Calculated properties

Within B2GP-PLYP-D3(BJ)//ωB97X-D3(BJ), the gas-phase ion-pair formation e⁻ + AsMe2(NEtMe) → AsMe(NEtMe)⁺ + CH3⁻ + e⁻ (remark: not checked against measurements) is found to have a thermodynamic threshold (T = 0 K) of 8.76 eV. Within PBE0-D3(BJ)//ωB97X-D3(BJ), the gas-phase ion-pair formation e⁻ + SiCl2(NMe2) → SiCl2⁻ + NMe2⁺ (rearranged) + e⁻ (remark: not checked against measurements) is found to have a thermodynamic threshold (T = 0 K) of 6.91 eV. Within PBE0-D3(BJ)//ωB97X-D3(BJ), the gas-phase dissociative electron attachment e⁻ + MnEt(CO)5 → Mn(CO)5 + C2H5⁻ (remark: not checked against measurements) is found to have a thermodynamic threshold (T = 0 K) of 1.99 eV. the gas-phase dissociative ionization e⁻ + SiCl3(StBu) → SiCl3⁺ + StBu + 2 e⁻ was studied in CCSD(T)//ωB97X-D3(BJ) (remark: not checked against measurements), where its thermodynamic threshold (T = 0 K) equals 11.61 eV.